Calculations on the point defect Mo_Sn in cassiterite (tin dioxide) (charge state +2) with r2SCAN yield an on-site force constant of Mo (softest direction) of 23.5 eV/Å², an on-site force constant of Mo (intermediate direction) of 27.8 eV/Å² and an on-site force constant of Mo (stiffest direction) of 38.4 eV/Å². With PBEsol, we obtain for the point defect Mo_Si in zincblende silicon carbide (charge q = 0, 2S = 2) (remark: from a small supercell, whose images affect the defect strongly) an on-site force constant of Mo (in any direction) of 19.8 eV/Å². Calculations on Mo on B's site in cubic BAs in F-43m (charge +1, 2 unpaired electrons) with PBEsol (remark: from a small supercell, whose images affect the defect strongly) yield an on-site force constant of Mo (in any direction) of 19.8 eV/Å². Calculations on the point defect Moᵢ in w-aluminum nitride (charge state q = 0) with r2SCAN yield an on-site force constant of Mo (softest direction) of 29.0 eV/Å², an on-site force constant of Mo (intermediate direction) of 51.8 eV/Å² and an on-site force constant of Mo (stiffest direction) of 51.8 eV/Å². Calculations on the point defect Mo_In in cubic indium phosphide in F-43m, No. 216 (charge state +1, 2 unpaired electrons) with HSE06 yield an on-site force constant of Mo (in any direction) of 14.8 eV/Å². With HSE06, we obtain for the point defect Moᵢ in cubic diamond (carbon) (charge state q = 0) (remark: from a small supercell, whose images affect the defect strongly) an on-site force constant of Mo (softest direction) of 61.0 eV/Å², an on-site force constant of Mo (intermediate direction) of 70.4 eV/Å² and an on-site force constant of Mo (stiffest direction) of 81.8 eV/Å². Calculations on the point defect Mo_Ga in zincblende gallium arsenide (charge state +1, 2 unpaired electrons) with HSE06 (remark: from a small supercell, whose images affect the defect strongly) yield an on-site force constant of Mo (in any direction) of 14.4 eV/Å². With HSE06, we obtain for Mo on Ga's site in zinc-blende GaP in F-43m (charge +1, 2 unpaired electrons) (remark: from a small supercell, whose images affect the defect strongly) an on-site force constant of Mo (in any direction) of 16.4 eV/Å². With r2SCAN, we obtain for interstitial Mo in diamond cubic Si in Fd-3m (neutral) an on-site force constant of Mo (in any direction) of 15.9 eV/Å².